Calculated properties

1. CrB-type NdPt: DFT-HSE06 theoretical E_g 0.00 eV
2. BrCsO4(001) surface [I41/amd], thickness t = 18.5 Å: DFT-HSE06 theoretical E_g 5.85 eV
3. Ta2WMo8 [C2/m], (100) surface, 15.5 Å film: DFT-HSE06 theoretical E_g 0.00 eV
4. AuInZr(11-20) surface [P63mc], thickness t = 4.6 Å: DFT-PBEsol theoretical E_g 0.00 eV